Crystal, Case, Method, Remark, Result
gas-phase formation of NbH(CH3)3Cl and SiH3SiH2Cl from Nb(CH3)3Cl2 and Si2H6 via ligand exchange, -, CCSD(T)//ωB97X-D3(BJ), not checked against measurements, reaction enthalpy at 298 K 84.1 kJ/mol
ligand-exchange reaction Co(tmeda)Cl2(g) + BH3(g) → CoH(tmeda)Cl(g) + BH2Cl(g), tmeda: tetramethylethylenediamine, PBE0-D3(BJ)//ωB97X-D3(BJ), not checked against measurements, reaction enthalpy at 298 K 79.8 kJ/mol
the gas-phase reaction Mo(NMe2)6 + H2O → Mo(NMe2)5(OH) + HNMe2, -, ωB97M-V//PBE0-D3(BJ), not checked against measurements, reaction enthalpy at 298 K -21.4 kJ/mol; Gibbs energy of reaction at 298 K and 1 bar -40 kJ/mol; Gibbs energy of reaction at 500 K and 1 bar -52 kJ/mol; Gibbs energy of reaction at 700 K and 1 bar -63 kJ/mol
gas-phase reaction Hf(N(CH3)2)4 → Hf(N(CH3)2)3 + N(CH3)2, -, rev-vdW-DF2//PBE0-D3(BJ), not checked against measurements, reaction enthalpy at 298 K 372.1 kJ/mol